DFT results

- O vacancy–F complex in the interface region of Al2O3 on the As-terminated (001) surface of GaAs, a-Al2O3, 1.8 Å from interface 1 = upper As-terminated GaAs(001) surface in contact with Al2O3: HSE06 (remark: one site in one model; shallow levels aren't counted; includes a wider rearrangement of the stack; its depth differs with its charge) energetically favoured charge state with EF at the top of the GaAs valence band 1 e, stable charge state at the CBM of GaAs -1 e